First-principles data

[PET-OMAD-S (machine-learned potential)] orthorhombic AuGaSc (space group Imm2): lowest ω_opt(Γ) (< 0 if imaginary) = 44.90 cm⁻¹
[DFT-HSE06] orthorhombic GaMn3 (space group Pmm2): lowest ω_opt(Γ) (< 0 if imaginary) = 86.63 cm⁻¹
[BEEF-vdW] AlB2-type chromium diboride (space group P6/mmm), +3% biaxial strain in (0001), no Poisson relaxation (remark: doubtful): lowest ω_opt(Γ) (< 0 if imaginary) = 390.5 cm⁻¹
[DFT-r2SCAN] tetragonal CrPd6Pt (space group P4/mmm): lowest ω_opt(Γ) (< 0 if imaginary) = 67.65 cm⁻¹
[PET-OMat-S (machine-learned potential)] rhombohedral In6MoO12 (space group R-3): lowest ω_opt(Γ) (< 0 if imaginary) = 77.62 cm⁻¹
[optB88-vdW] cubic LiNbRhTl (space group F-43m): lowest ω_opt(Γ) (< 0 if imaginary) = 146.1 cm⁻¹
[MACE-MPA-0 (machine-learned potential)] orthorhombic AuIn4PdSr2 (space group Amm2): lowest ω_opt(Γ) (< 0 if imaginary) = 51.85 cm⁻¹
[DFT-PBEsol] tetragonal GaGeTi10Zn8 (space group I4/mmm): lowest ω_opt(Γ) (< 0 if imaginary) = 68.63 cm⁻¹
[PET-OMat-S (machine-learned potential)] AsAlNSb (space group P3m1): lowest ω_opt(Γ) (< 0 if imaginary) = -186.9 cm⁻¹
[PET-MAD-S 1.6 (machine-learned potential)] orthorhombic GeLu4S2Si (space group Cmmm): lowest ω_opt(Γ) (< 0 if imaginary) = 84.24 cm⁻¹
[rVV10] C38H40Cl6N6O2S2 (space group P-1), at 0.5 GPa: lowest ω_opt(Γ) (< 0 if imaginary) = 33.54 cm⁻¹
[EAM (force field)] Fe4CuAl5 (space group P4/mmm): lowest ω_opt(Γ) (< 0 if imaginary) = 73.06 cm⁻¹